Simulation summary

When dissociative electron capture by gaseous SiCl<sub>4</sub> to give SiCl<sub>3</sub>⁻ and atomic chlorine is calculated with B2GP-PLYP-D3(BJ)//ωB97X-D3(BJ) (remark: not checked against measurements), the thermochemical threshold at 0 K is 1.75 eV.
When the gas-phase EI fragmentation pathway Sc(SiH<sub>3</sub>)Cl<sub>2</sub> + e⁻ → [ScCl<sub>2</sub>]⁺ + SiH<sub>3</sub> + 2e⁻ is calculated with B2GP-PLYP-D3(BJ)//ωB97X-D3(BJ) (remark: not checked against measurements), the thermochemical threshold at 0 K is 9.54 eV.
We ran B2GP-PLYP-D3(BJ)//ωB97X-D3(BJ) on the gas-phase dissociative electron attachment e⁻ + RhCp(PH3) → Rh(PH3)⁻ + Cp (remark: not checked against measurements; a ground state's spin is unsure) and found that its thermochemical threshold at 0 K is 2.60 eV.
We ran r²SCAN-D4//ωB97X-D3(BJ) on the gas-phase dissociative electron attachment e⁻ + Mo(EtCp)2H2 → Mo(EtCp)2H⁻ + H (remark: not checked against measurements) and found that its thermochemical threshold at 0 K is 2.11 eV.